First-principles data

A C atom (bonded to 3 H and N; one of 6 alike) of gaseous (cyclopentadienyl)tris(dimethylamido)titanium (TiCp(NMe2)3) (one molecule in free space) was studied in RPBE ΔSCF on r²SCAN+rVV10 geometries, where its C 1s BE (vs. E_vac, one-point calibration to experiment) equals 290.59 eV and its C 1s binding energy shift relative to C bonded to 4 H in gas-phase CH₄ equals -0.25 eV.
A C atom (bonded to 3 H and Al) of intact adsorbed AlHMe2 on clean Si(100)-p(2×2) surface with asymmetric dimers (coverage 0.85 × 10¹⁴ cm⁻²) was studied in r²SCAN ΔSCF on r²SCAN+rVV10 geometries (remark: its lab check passed, but had no case like this; at best metastable, as a reacted form is lower), where its binding energy E_b of the carbon 1s level with respect to the vacuum level of the surface without adsorbates (calibrated to one measured line) equals 289.10 eV.
Within r²SCAN ΔSCF on r²SCAN+rVV10 geometries, a surface C atom (bonded to 3 H, and to F of the adsorbate; 2.0 Å below the adsorbate-free surface's top heavy atom) beside reacted ClF3 (split into ClF (with no bond to the surface), CH3F (with CH3 from the slab, with no bond to the surface) and F (on Si)) on CH₃-functionalized a-SiO₂ with 4.1 Si-CH₃ sites per nm² (coverage 0.69 × 10¹⁴ cm⁻²) (remark: its lab check passed, but had no case like this; one small patch, and a learned potential made the glass; other products may be lower) is found to have a binding energy E_b of the carbon 1s level with respect to the vacuum level of the surface without adsorbates (calibrated to one measured line) of 291.75 eV.
A C atom (bonded to H and 2 C, and to Rh of the surface; one of 5 alike) of intact adsorbed aniline on bare Rh(111) slab (coverage 1.01 × 10¹⁴ cm⁻²) was studied in r²SCAN ΔSCF on r²SCAN+rVV10 geometries (remark: its lab check passed, but had no case like this), where its E_B(C 1s) (E_F = 0, calibrated to one experimental line) equals 284.34 eV.
A C atom (in CH3; bonded to 3 H, and to O of the surface) of reacted AlMe2Cl (split into CH3AlCl (on O) and CH3 (on O)) on bare amorphous InGaZnO4 (coverage 0.86 per nm²) was studied in r²SCAN ΔSCF on r²SCAN+rVV10 geometries (remark: its lab check passed, but had no case like this; one small patch, and a learned potential made the glass; other products may be lower), where its binding energy E_b of the carbon 1s level with respect to the vacuum level of the surface without adsorbates (calibrated to one measured line) equals 292.57 eV.
Within RPBE ΔSCF on r²SCAN+rVV10 geometries, a C atom (bonded to H, N and C, and to 2 W of the surface) of intact adsorbed pyridine on bare W(110) slab (coverage 0.88 × 10¹⁴ cm⁻²) (remark: its lab check passed, but had no case like this) is found to have an E_B(C 1s) (E_F = 0, calibrated to one experimental line) of 285.24 eV.
Within r²SCAN ΔSCF on r²SCAN+rVV10 geometries, a C atom (bonded to 2 C and N) of intact adsorbed aniline on clean monoclinic HfO₂(1̄11) surface (coverage 0.76 × 10¹⁴ cm⁻²) (remark: its lab check passed, but had no case like this) is found to have a binding energy E_b of the carbon 1s level with respect to the vacuum level of the surface without adsorbates (calibrated to one measured line) of 291.30 eV.
Within r²SCAN ΔSCF on r²SCAN+rVV10 geometries, a C atom (in CH3O3S; bonded to 3 H and S) of the adsorbed product of the step OH* + MeSO3H → O3SMe* + H2O on hydroxylated wurtzite ZnO(0001) with a bridging OH density of 5.6 × 10¹⁴ cm⁻² (coverage 0.92 × 10¹⁴ cm⁻²) (remark: its lab check passed, but had no case like this; the slab has an unscreened polarization field; the slab's own field lowers the top's lines by roughly 0.2 eV against the substrate's; the product may have lower forms) is found to have a binding energy E_b of the carbon 1s level with respect to the vacuum level of the surface without adsorbates (calibrated to one measured line) of 290.05 eV.
A C atom (in C2H7NSi; bonded to 3 H and N; one of 2 alike) of the adsorbed product of the step N-H* + N-SiH(NMe2)2* → (N)2SiH(NMe2)* + HNMe2 (earlier: SiH(NMe2)3 binds at N-H and loses NMe2 as HNMe2) on Si₃N₄(0001) (β phase, NH₂: 6.0 nm⁻², NH: 6.0 nm⁻²) (coverage 0.67 × 10¹⁴ cm⁻²) was studied in HSE06 ΔSCF on r²SCAN+rVV10 geometries (remark: its lab check passed, but had no case like this; the product may have lower forms), where its binding energy E_b of the carbon 1s level with respect to the vacuum level of the surface without adsorbates (calibrated to one measured line) equals 289.95 eV.
Within PBEsol ΔSCF on r²SCAN+rVV10 geometries, a C atom (in C4H11NSi; bonded to 2 H, N and C; one of 2 alike) of reacted SiH3(NEt2) (split into C4H11NSi (on Al and Ru) and 2 × H (on Ru)) on RuAl(110) (clean surface) (coverage 1.00 × 10¹⁴ cm⁻²) (remark: its lab check passed, but had no case like this; other products may be lower) is found to have an E_B(C 1s) (E_F = 0, calibrated to one experimental line) of 285.36 eV.
A C atom (in C6H13S; bonded to 3 H and C) of reacted HexSH (split into C6H13S (on Mo) and H (on Mo)) on bare Mo(110) (coverage 0.89 per nm²) was studied in RPBE ΔSCF on r²SCAN+rVV10 geometries (remark: its lab check passed, but had no case like this; other products may be lower), where its E_B(C 1s) (E_F = 0, calibrated to one experimental line) equals 284.75 eV.
Within r²SCAN ΔSCF on r²SCAN+rVV10 geometries, a C atom (bonded to 3 H, and to 3 Ru of the surface) of intact adsorbed CH2 on Ru(0001), with a full layer of H in fcc hollows (coverage 0.99 per nm²) (remark: a bond of the surface opens) is found to have an E_B(C 1s) (E_F = 0, calibrated to one experimental line) of 283.88 eV.
Within HSE06 ΔSCF on r²SCAN+rVV10 geometries, a C atom (bonded to O and 2 C; one of 4 alike) of gaseous bis(hexafluoroacetylacetonato)palladium (Pd(hfac)2) (one molecule in free space) (remark: its lab check passed, but lacked some of these elements) is found to have a C 1s BE (vs. E_vac, one-point calibration to experiment) of 294.10 eV and a C 1s binding energy shift relative to C bonded to 4 H in gas-phase CH₄ of 3.26 eV.
A C atom (bonded to H, 2 C and Co; one of 5 alike) of gaseous dicarbonyl(cyclopentadienyl)cobalt (CoCp(CO)2) (one molecule in free space) was studied in HSE06 ΔSCF on r²SCAN+rVV10 geometries, where its C 1s BE (vs. E_vac, one-point calibration to experiment) equals 290.86 eV and its C 1s binding energy shift relative to C bonded to 4 H in gas-phase CH₄ equals 0.02 eV.
Within HSE06 ΔSCF on r²SCAN+rVV10 geometries, a C atom (bonded to 3 H and O; one of 2 alike) of gaseous dimethoxydimethylsilane (SiMe2(OMe)2) (one molecule in free space) is found to have a C 1s BE (vs. E_vac, one-point calibration to experiment) of 292.18 eV and a C 1s binding energy shift relative to C bonded to 4 H in gas-phase CH₄ of 1.34 eV.
Within r²SCAN ΔSCF on r²SCAN+rVV10 geometries, a C atom (in CH3; bonded to 3 H, and to Ir of the surface; one of 2 alike) of reacted InMe3 (split into CH3In (on Ir) and 2 × CH3 (on Ir)) on Ir(111), with a quarter layer of O in fcc hollows (2×2) (coverage 0.98 per nm²) (remark: its lab check passed, but had no case like this; other products may be lower) is found to have an E_B(C 1s) (E_F = 0, calibrated to one experimental line) of 282.78 eV.